B2GP-PLYP-D3(BJ)//ωB97X-D3(BJ) run on gas-phase dissociative electron attachment e⁻ + InMe2(OiPr) → InMe2⁻ + OiPr (remark: not checked against measurements) finished: thermochemical threshold at 0 K = 2.28 eV
scalar-relativistic Hartree-Fock run on isolated neutral Mn–Re diatomic system, lowest-energy electronic solution found, head-on encounter, energy as E_CM (remark: not checked against measurements) finished: r_min(E = 300 eV) = 0.847 angstrom, r_min(E = 1000 eV) = 0.638 angstrom, r_min(E = 3000 eV) = 0.4611 angstrom
r2SCAN ΔSCF on r2SCAN+rVV10 geometries run on clean W(110) surface, surface W atom (bonded to H and 10 W, and to C of the adsorbate; level with the adsorbate-free surface's top heavy atom; one of 2 alike) beside the adsorbed product of the step SiMe3* → SiMe2* + Me* (earlier: SiMe3(NMe2) dissociates at its bond to NMe2), adsorbed at an areal density of 0.88/nm² (remark: its lab check passed, but had no case like this; the product may have lower forms) finished: W 4f7/2 BE (vs. E_F, one-point calibration to experiment) = 31.25 eV, W 4f7/2 chemical shift referenced to the substrate's own W 4f7/2 line = -0.14 eV, W 4f7/2 initial-state shift vs. the substrate line = 0.02 eV, relaxation contribution to the W 4f7/2 chemical shift with respect to the substrate peak = -0.16 eV
r2SCAN+rVV10 run on tricarbonyl(2,3-dimethylbutadiene)ruthenium adsorbed on amorphous HfO2 with 6.7 OH per nm², molecularly adsorbed at 0.84 per nm² (remark: one small patch, and a learned potential made the glass) finished: adsorption-induced deformation energy of the surface = 0.02 eV, E_def(adsorbate) = 0.03 eV, interaction energy of the strained adsorbate and surface in the distortion/interaction analysis = -1.11 eV, dispersion component of the adsorption energy from the nonlocal correlation functional = -0.73 eV
HSE06 hybrid DFT run on MgO (Fm-3m, #225), interstitial platinum (Pt_i) (remark: the guest may have taken a host atom's site) finished: nearest-neighbor Pt-O distance (charge state +4) = 1.98 angstrom
rev-vdW-DF2 run on the reaction Al(CH3CH(CH2)CH3)2F* → Al(CH3CH(CH2)CH3)2* + F* on Al/Ni-terminated NiAl(110) (remark: this method missed its lab check; no saddle was found on the path; the top lies below the separated reactants or products) finished: barrier along the proposed path, relative to the adsorbed reactant = 0.56 eV, maximum energy along the proposed reaction path, relative to the gas-phase reactant = -1.17 eV
RPBE//rev-vdW-DF2 run on the reaction SiClN(C(CH3)(NCH(CH3)2))(CH(CH3)2)* → iPr-amd* + SiCl* on Si-terminated CoSi2(111), iPr-amd: N,N'-diisopropylacetamidinate (remark: not checked against measurements) finished: ΔE_rxn (species adsorbed separately) = 0.16 eV
r2SCAN ΔSCF on r2SCAN+rVV10 geometries run on α-cristobalite SiO2(101) with 4.9 Q³ silanols/nm², O atom (in C2H7O2Si; bonded to O and Si) of the adsorbed product of the step O-SiMe2(NMe2)* + H2O2 → O-SiMe2(OOH)* + HNMe2 (earlier: SiMe2(NMe2)2 binds at O-H and loses NMe2 as HNMe2), adsorbed at an areal density of 0.61/nm² (remark: its lab check passed, but had no case like this; the product may have lower forms) finished: O 1s initial-state shift vs. the substrate line = 0.85 eV
ωB97M-V/SMD//B3LYP-D4 with no outer waters run on [BiCl3(H2O)3](aq), octahedrally coordinated, singlet spin state finished: lowest Bi–Cl bond order (Wiberg) = 0.61, maximum Bi–Cl bond order (Wiberg) = 0.62, minimum bismuth–water Wiberg bond index = 0.14, greatest Bi–O_w Wiberg index among the water ligands = 0.15
r2SCAN+rVV10 run on bare RuAl(110), N atom (bonded to 2 H and C, and to Ru of the surface) of intact adsorbed tBuNH2, coverage 1.00 per nm² finished: nitrogen–hydrogen bond length = 1.02 angstrom, nitrogen–carbon bond length = 1.50 angstrom, d(N–Ru_surf) = 2.26 angstrom, vertical distance above the highest heavy atom of the adsorbate-free surface = 2.4 angstrom
r2SCAN on r2SCAN+rVV10 geometries run on clean (10-10)-oriented GaN surface, O atom (in Cl2MoO2; bonded to Mo, and to Ga of the surface) of reacted MoO2Cl2 (split into ClMoO2 (on Ga and N) and Cl (on Ga)), adsorbed at an areal density of 1.01/nm² (remark: other products may be lower; less sure, as electrons probably drifted into a level that the hole pulls down) finished: Bader charge of O with the core hole (hole charge included) = -0.66 e, extra electrons in the adsorbate's Bader volumes with the core hole relative to the ground state (overestimate of charge transfer) = 0.39
r2SCAN meta-GGA run on C at the coincidence interface of Cu(111) with cubic (3C) SiC(111) terminated by Si, Cu replaced by a solute atom 0.8 Å from the interface, coverage one solute per 0.72 nm², 13 and 9 surface cells matched, relative rotation 13.9°, SiC strained -1.4% and -1.4% (remark: not checked against measurements; an idealized interface, with no sites tried inside the SiC; the solute relaxes over 1 Å off that site) finished: E_seg relative to an interstitial site in bulk Cu (negative if bound) = -0.11 eV
r2SCAN meta-GGA run on Si-site Cl at the commensurate MoSi2(110)/TaN(0001) heterointerface, with tetragonal MoSi2 and Ta-terminated TaN of WC type, area per solute 0.71 nm², supercell with 4:9 surface cells, rotation angle 0.1°, in-plane strains in TaN of 2.8% and 2.5% (remark: not checked against measurements; an idealized interface, with no sites tried inside the TaN) finished: segregation energy at the most stable site, relative to a substitutional site in bulk MoSi2 (negative = favorable segregation) = -1.44 eV
HSE06 hybrid DFT run on sinoite (Si2N2O), aluminum-vacancy pair (Al_Si–V_N), charge +1, spin 1/2, about C1 symmetry, nucleus: O with 2 Si at 1.59 to 1.67 Å, 3.65 Å from the atom with the most spin (remark: this charge is never the stable one; not fully relaxed) finished: a_iso(¹⁷O) = -42.5 MHz, ¹⁷O anisotropic hfi parameter (A∥ − a)/2 = -4.71 MHz, nuclear quadrupole coupling constant of ¹⁷O = -5.65 MHz, EFG asymmetry (V_xx − V_yy)/V_zz = 0.29, site spin magnetisation (Voronoi-cell integration) = 0.036 electrons, net s-electron spin within the atom's projector augmented-wave sphere = 0.005 electrons
a collision-limit estimate on ωB97M-V//PBE0-D3(BJ) run on gas-phase reaction AlCl2(OSiH3) → AlCl2 + OSiH3 (remark: not checked against measurements) finished: upper limit of log10 k∞ (k∞ in s⁻¹) at 200 °C = -42.9, upper limit of log10 k∞ (k∞ in s⁻¹) at 300 °C = -32.2, upper limit of log10 k∞ (k∞ in s⁻¹) at 400 °C = -24.7
HSE06-D3(BJ)//r2SCAN+rVV10 run on Si(100) 2×1 with both atoms of every dimer bearing one Cl, etch step (*Ge)(*Si)(*SiCl)SiCl + HCl(g) → (*Ge)(*Si)SiCl2 + *SiHCl (HCl breaking the Si-Si dimer bond; Ge in place of one of the site's Si neighbours), A = 1.18 nm² per surface cell (remark: r2SCAN+rVV10 missed its lab check on barriers; a lower path may exist) finished: activation energy E_a, referenced to the adsorbed state = 1.84 eV, transition-state energy vs. reactants at infinite separation = 1.67 eV, transition-state energy relative to the final state, E_TS − E_FS = 1.79 eV, overall activation barrier (maximum energy increase from any state to a subsequent one) = 1.84 eV
rev-vdW-DF2 run on Mo in place of one Pd atom 1.9 Å below the Pd(100) surface finished: perpendicular height of molybdenum measured from the outermost atoms of the clean surface = -1.89 angstrom, shift of Mo from its lattice site = 0.05 angstrom, nearest Mo–Pd separation = 2.69 angstrom, Bader effective charge of Mo = 1.11 e, largest shift in a host atom's position = 0.05 angstrom
r2SCAN meta-GGA run on amorphous Ga-Zn-O with Ga:Zn = 5:1, 102 O atoms, no defects, quench #1 (remark: not checked against measurements; a learned potential made the glass) finished: average initial-state chemical shift in O 1s binding energy for the 22 atoms coordinated to 2 Ga and 1 Zn, with respect to the mean over all oxygen atoms = -0.14 eV, average initial-state chemical shift in O 1s binding energy for the 5 atoms coordinated to 2 Ga and 2 Zn, with respect to the mean over all oxygen atoms = 0.14 eV, initial-state ΔBE(O 1s), avg. of the 55 atoms bonded to 3 Ga vs. avg. of all O = 0.04 eV, average initial-state chemical shift in O 1s binding energy for the 9 atoms coordinated to 3 Ga and 1 Zn, with respect to the mean over all oxygen atoms = 0.41 eV, initial-state ΔBE(O 1s), avg. of the 4 atoms bonded to 4 Ga vs. avg. of all O = 0.15 eV, average initial-state chemical shift in O 1s binding energy for the 3 atoms coordinated to 1 Ga and 2 Zn, with respect to the mean over all oxygen atoms = -0.63 eV
r2SCAN meta-GGA run on amorphous In-Ga-O with In:Ga = 1:5, Ga atom (bonded to 4 O; 3.37 Å from the defect) at interstitial H (charge -1; as a hydroxyl; nearest metals Ga at 2.6 Å, Ga at 2.6 Å, Ga at 2.7 Å, Ga at 2.8 Å and Ga at 2.8 Å) (remark: such values missed their lab check; a learned potential made the glass; metals trap two of the electrons, and in HSE06 such forms are almost never as stable as charge +1; includes a lasting rearrangement of the glass) finished: ⁷¹Ga NMR quadrupolar coupling parameter C_Q = -8.8 MHz, electric-field-gradient (EFG) asymmetry η = 0.33
PBE0-D3(BJ)/SMD//B3LYP-D4 run on aqueous Ti-O scission with the HF/H3O⁺ pair as the etchant (Ti(OH)2F-OTi(OH)3 cluster for TiO2), 3 additional explicit water molecules, 1 M preassociated etchant, incoming ligand binds to the metal first (remark: this method missed its lab check; the metal has fewer neighbors than in many solids, so may react far more easily than its film; the metal may hold too few waters; ωB97M-V's barriers on metals are below measured ones; forms with a further bridge, which can be much lower, were left out) finished: Gibbs free energy barrier at 25 °C (largest rise from the reactants or any preceding minimum) = 55.6 kJ mol⁻¹, log10(k_Eyring/s⁻¹) per bond at 25 °C with 1 mol/L pre-associated etchant = 3.0
r2SCAN on r2SCAN+rVV10 geometries run on clean Mo(110) surface, surface Mo atom (bonded to 10 Mo, and to N and Ta of the adsorbate; 0.2 Å above the adsorbate-free surface's top heavy atom) beside the adsorbed product of the step Ta(NMe2)5 → Ta(NMe2)4* + NMe2*, adsorbed at an areal density of 0.89/nm² (remark: the product may have lower forms) finished: atoms-in-molecules (AIM) charge on Mo in the ground state = 0.15 e, Bader charge of Mo with the core hole (hole charge included) = -0.30 e
r2SCAN+rVV10 on rescaled r2SCAN geometries run on TaC (Fm-3m, #225), one B atom captured by the Ta monovacancy (remark: not checked against measurements) finished: log₁₀ c_v for 50% B trapping at 100 °C (c_v in vacancies per host atom) = -45.0, log₁₀ c_v for 50% B trapping at 400 °C (c_v in vacancies per host atom) = -25.2, log₁₀ c_v for 50% B trapping at 800 °C (c_v in vacancies per host atom) = -16.0
r2SCAN+rVV10//rev-vdW-DF2 run on transfer of a cyclo[CCHCHCHCH] ligand from Nb(cyclo[CCHCHCHCH])(CO)4* to the Si-terminated NbSi2(10-12) surface, leaving Nb(CO)4* (remark: the same calculation in rev-vdW-DF2 missed its lab check; the surface itself rearranges) finished: activation energy (E_a) relative to the adsorbed reactant state = 1.16 eV
PBE0-D3(BJ)//ωB97X-D3(BJ) run on gas-phase dissociation SiMe3(OH) → SiMe3 + OH (remark: not checked against measurements) finished: bond dissociation energy D_0 = 5.35 eV